Computed values

bare Ru(0001), reaction Ta(NtBu)(NMe2)3 → Ta(NtBu)(NMe2)2* + NMe2* (Ta(NtBu)(NMe2)3 = (tert-butylimido)tris(dimethylamido)tantalum) at a full inhibitor layer of (dimethylamino)trimethylsilane (bound by SiMe3(NMe2) → SiC5H14N* + ½ H2; 1.9 per nm²), less one molecule per cell,, 1.57 nm² cell, gas at 10 Pa
functional: transition-state theory on rev-vdW-DF2//r²SCAN+rVV10
remark: not checked against measurements; an unconfirmed saddle; with estimated vibrations
Arrhenius activation energy of the reaction from the adsorbed state (250 °C): 0.25 eV
log10 of the rate constant of the reaction from the adsorbed state in s⁻¹ (250 °C): 10.7
log10 of the reverse rate constant in s⁻¹ (250 °C): 11.6
log10 of the forward rate per site in s⁻¹, ignoring the reverse reaction (250 °C): 4.1